When neutral antisite Al on the In sublattice (Al_In) in rhombohedral Al1 Ga2 In1 O6 in R3, #146 (relative to the pure elements, supercell of 40 atoms) is calculated with MACE-MPA-0+D3(BJ) (machine-learned potential), the energy of formation is -3.33 eV.
We ran GGA-PBEsol on a neutral Hf monovacancy (V_Hf) (site 2 of 2) in rhombohedral Hf2 Mg1 O6 Zn1 in R3, #146 (relative to the pure elements, supercell of 40 atoms) (remark: doubtful: it includes the strain energy of another functional's geometry) and found that its energy of formation is 15.91 eV.
When a neutral Hf monovacancy (V_Hf) (site 2 of 2) in orthorhombic Hf3 O8 Ti1 in C222, #21 (relative to the pure elements, supercell of 36 atoms) is calculated with WC (remark: doubtful: it includes the strain energy of another functional's geometry), the energy of formation is 16.77 eV.
When a neutral Al monovacancy (V_Al) in 211 MAX phase Nb₂AlC (-0.75% biaxial epitaxial strain on (0001) (ordered-phase indexing), 32-atom simulation cell, elemental phases as reference) is calculated with GGA-PBE, the energy of formation is 3.25 eV.
When a neutral W-on-Ge antisite in WMoGeSi3 in P4mm (24-atom cell, from the pure elements) is calculated with PET-OMat-S (machine-learned potential), the energy of formation is 2.03 eV.
We ran SevenNet-l3i5 (machine-learned potential) on a neutral In self-interstitial (Inᵢ) in rock salt indium nitride in Fm3̄m, #225 (32-atom simulation cell, N-rich chemical potentials) and found that its energy of formation is 5.61 eV.
When a neutral Na monovacancy (V_Na) in tetragonal Cr1 N2 Na1 in I4̄2d, #122 (relative to the pure elements, supercell of 32 atoms) is calculated with r2SCAN meta-GGA (remark: doubtful: it includes the strain energy of another functional's geometry), the energy of formation is 2.11 eV.
We ran SevenNet-l3i5 (machine-learned potential) on a neutral Te monovacancy (V_Te) (next to 3 Mo) in hexagonal Mo1 Te4 W1 in P6̄m2, #187 (relative to the pure elements, supercell of 24 atoms) (remark: doubtful: it includes the strain energy of another functional's geometry) and found that its energy of formation is 1.95 eV.
We ran rev-vdW-DF2 on neutral antisite Mo on the Te sublattice (Mo_Te) in trigonal Mo1 Se3 Ta1 Te1 in P3m1, #156 (relative to the pure elements, supercell of 24 atoms) and found that its energy of formation is 2.31 eV.
When a neutral N interstitial in V2NbN3 in P-6m2 (24-atom cell, from the pure elements) is calculated with GGA-PBE, the energy of formation is 4.62 eV.
When a neutral Cu interstitial in Cd3Hg2S4Se in Cm (30-atom cell, from the pure elements) is calculated with r²SCAN+D4 (remark: doubtful: it includes the strain energy of another functional's geometry), the energy of formation is 1.00 eV.
When a neutral Zn monovacancy (V_Zn) (site 3 of 5) in rhombohedral Cd2 O7 Zn5 in R3m, #160 (relative to the pure elements, supercell of 42 atoms) is calculated with MACE-MPA-0 (machine-learned potential), the energy of formation is 4.93 eV.
When neutral antisite Si on the W sublattice (Si_W) (next to 2 Ge and 8 Si) in orthorhombic Ge1 Si3 W2 in Amm2, #38 (relative to the pure elements, supercell of 36 atoms) is calculated with r2SCAN meta-GGA, the energy of formation is 5.15 eV.
We ran SevenNet-0 (machine-learned potential) on a neutral N monovacancy (V_N) in willemite-II silicon nitride in I4̄3d, #220 (28-atom simulation cell, N-rich chemical potentials) and found that its energy of formation is 5.14 eV.
We ran r²SCAN+D3(BJ)-ATM on a neutral P monovacancy (V_P) (next to 3 Al and 1 Ga) in orthorhombic Al4 Ga1 P5 in Imm2, #44 (relative to the pure elements, supercell of 30 atoms) (remark: doubtful: it includes the strain energy of another functional's geometry) and found that its energy of formation is 4.59 eV.
When neutral antisite Cd on the Zn sublattice (Cd_Zn) (site 2 of 2) in monoclinic Cd1 Mg1 O6 Zn4 in P2/m, #10 (relative to the pure elements, supercell of 24 atoms) is calculated with MACE-MPA-0 (machine-learned potential), the energy of formation is 1.19 eV.
We ran PET-MAD-S 1.6 (machine-learned potential) on a neutral Li interstitial in α-Zn3P2 in P42/nmc (40-atom cell, P-rich) and found that its energy of formation is -0.78 eV.
When a neutral S monovacancy (V_S) (site 5 of 5) in trigonal Mo4 S5 Se3 in P3m1, #156 (relative to the pure elements, supercell of 36 atoms) is calculated with rev-vdW-DF2, the energy of formation is 3.29 eV.
We ran PET-MAD-S 1.6 (machine-learned potential) on a neutral As monovacancy (V_As) (next to 3 Co, 1 Ni and 6 Si) in rhombohedral As2 Co1 Ni1 Si2 in R3m, #160 (relative to the pure elements, supercell of 24 atoms) and found that its energy of formation is 0.41 eV.
When neutral H in an interstitial position (Hᵢ) in lonsdaleite silicon (relative to the pure elements, supercell of 36 atoms) is calculated with DFT-LDA (remark: doubtful: it includes the strain energy of another functional's geometry), the energy of formation is 1.15 eV.
When a neutral H interstitial in LiBO2 in I-42d (32-atom cell, from the pure elements) is calculated with SevenNet-0+D3(BJ) (machine-learned potential), the energy of formation is 2.91 eV.
We ran LAK on a neutral P monovacancy (V_P) in trigonal As1 In3 N1 P1 in P3m1, #156 (relative to the pure elements, supercell of 24 atoms) (remark: doubtful: it includes the strain energy of another functional's geometry) and found that its energy of formation is 1.97 eV.
When neutral antisite Ga on the Sb sublattice (Ga_Sb) (next to 3 Ga and 1 In) in trigonal As2 Ga1 In2 Sb1 in P3m1, #156 (relative to the pure elements, supercell of 36 atoms) is calculated with GGA-PBE, the energy of formation is 1.07 eV.
We ran GGA-PBEsol on neutral antisite Pd on the Ga sublattice (Pd_Ga) (9-fold site) in tetragonal Ga5 Pd1 in I4/mcm, #140 (48-atom simulation cell, Ga-rich chemical potentials) and found that its energy of formation is 1.10 eV.